Calculated properties

With r2SCAN+rVV10, we obtain for PbTlNi3S2 (R-3m) a heat of formation of -0.37 eV atom⁻¹.

Calculations on Rb2LiRhBr6 (P-3m1) with r2SCAN+rVV10 yield a heat of formation of -1.40 eV atom⁻¹.